Calculations on the reaction [C8H11O2Si]* + HfCp(NMe2)3 → NMe2* + [C8H11O2Si]Hf(C5H5)(NMe2)2* (HfCp(NMe2)3 = (cyclopentadienyl)tris(dimethylamido)hafnium) at a full inhibitor layer of trimethoxy(phenyl)silane (bound by SiPh(OMe)3 + H* → SiC8H11O2* + CH4O; 2.5 per nm²) on amorphous HfO2 film surface with an areal OH density of 6.7/nm² (1.19 nm² cell) with r2SCAN+rVV10 (remark: not checked against measurements; from a constrained structure, not a true saddle; one patch of a glass that a learned potential made) yield a TS energy relative to separated reactants of 3.14 eV and an E_TS − E_IS, with the adsorbed state as initial state (IS) of 3.94 eV.
Calculations on an inhibitor layer of 1,3-diisopropylimidazol-2-ylidene (bound by IiPr → C9H15N2* + ½ H2) on clean TiN(100) (1.78 nm² cell) with r2SCAN+rVV10 (remark: this method missed its lab check on layers' densities and losses; its electronic state is in doubt) yield an areal density at saturation (limit: no sites left, or further molecules bound more than 0.5 eV less strongly than the first) of 1.7 molecules per nm².
Calculations on (tert-butylimido)tris(dimethylamido)tantalum adsorbed on a full inhibitor layer of aniline (bound by aniline → C6H6N* + ½ H2; 5.4 per nm²) on clean Cu(111) (1.48 nm² cell) with transition-state theory on optB88-vdW//r2SCAN+rVV10 (remark: not checked against measurements; with estimated vibrations) yield a base-10 logarithm of the rate constant for desorption of the intact molecule in s⁻¹ at 150 °C of 10.0 and a base-10 logarithm of the rate constant for desorption of the intact molecule in s⁻¹ at 250 °C of 11.9.
With transition-state theory on ωB97M-V//r2SCAN+rVV10, we obtain for MoO2Cl2 adsorbed on a full inhibitor layer of (dimethylamino)dimethyl(3,3,3-trifluoropropyl)silane (bound by SiMe2(C2H4CF3)(NMe2) + H* → SiC5H10F3* + C2H7N; 2.1 per nm²), less one molecule per cell, on amorphous SiO2 film surface with an areal OH density of 4.1/nm² (1.45 nm² cell, gas at 10 Pa) (remark: not checked against measurements; one patch of a glass that a learned potential made; the slab has a lower form; with estimated vibrations) a base-10 logarithm of the equilibrium fractional coverage of the intact adsorbate at 400 °C, without reactions of -8.8.
With transition-state theory on optB88-vdW//r2SCAN+rVV10, we obtain for MoOCl4 adsorbed on bare c-TaN(100) (distorted) (1.54 nm² cell) (remark: not checked against measurements; a bond of the adsorbed molecule is much longer than in the gas; a structure isn't fully relaxed; its electronic state is in doubt; the ideal slab's distortion is peculiar to this cell) a molecular desorption activation energy from the local Arrhenius slope at 250 °C of 6.80 eV, a base-10 logarithm of the rate constant for desorption of the intact molecule in s⁻¹ at 150 °C of -61.7, a base-10 logarithm of the rate constant for desorption of the intact molecule in s⁻¹ at 250 °C of -46.2, a base-10 logarithm of the rate constant for desorption of the intact molecule in s⁻¹ at 350 °C of -35.7 and a base-10 logarithm of the rate constant for desorption of the intact molecule in s⁻¹ at 450 °C of -28.1.
Calculations on the reaction SiH2(NEt2)2 → C8H21N2Si* + H* (by C-H scission; SiH2(NEt2)2 = bis(diethylamino)silane) at a full inhibitor layer of butanethiol (bound by BuSH → C4H9S* + ½ H2; 5.7 per nm²), less one molecule per cell, on clean Ru(0001) (1.57 nm² cell) with r2SCAN+rVV10 (remark: not checked against measurements; an unconfirmed saddle) yield a TS energy relative to separated reactants of 0.58 eV, an E_TS − E_IS, with the adsorbed state as initial state (IS) of 1.21 eV and a TS energy on the inhibited surface relative to that on the uninhibited surface, each at its best site of 4.24 eV.
With rev-vdW-DF2//r2SCAN+rVV10, we obtain for AlCl3 adsorbed on a full inhibitor layer of butanethiol (bound by BuSH → C4H9S* + ½ H2; 6.1 per nm²) on clean W(110) (1.48 nm² cell) (remark: not checked against measurements) an adsorption energy for molecular (undissociated) adsorption, negative if favorable of -0.36 eV.
Calculations on the reaction Ta(NtBu)(NMe2)3 → Ta(NtBu)(NMe2)2* + NMe2* (Ta(NtBu)(NMe2)3 = (tert-butylimido)tris(dimethylamido)tantalum) at a full inhibitor layer of butanethiol (bound by BuSH → C4H9S* + ½ H2; 5.9 per nm²) on clean Mo(110) (1.54 nm² cell) with rev-vdW-DF2//r2SCAN+rVV10 (remark: not checked against measurements; from a constrained structure, not a true saddle) yield a TS energy relative to separated reactants of 7.86 eV, an E_TS − E_IS, with the adsorbed state as initial state (IS) of 8.41 eV and a TS energy on the inhibited surface relative to that on the uninhibited surface, each at its best site of 11.26 eV.
Calculations on bis(ethylcyclopentadienyl)ruthenium adsorbed on a full inhibitor layer of aniline (bound by aniline → C6H6N* + H*; 2.7 per nm²) on bare amorphous Al2O3 substrate (1.11 nm² cell) with transition-state theory on optB88-vdW//r2SCAN+rVV10 (remark: not checked against measurements; one patch of a glass that a learned potential made; with estimated vibrations) yield a molecular desorption activation energy from the local Arrhenius slope at 250 °C of 1.54 eV, a base-10 logarithm of the rate constant for desorption of the intact molecule in s⁻¹ at 150 °C of -0.1, a base-10 logarithm of the rate constant for desorption of the intact molecule in s⁻¹ at 250 °C of 3.4 and a base-10 logarithm of the rate constant for desorption of the intact molecule in s⁻¹ at 350 °C of 5.8.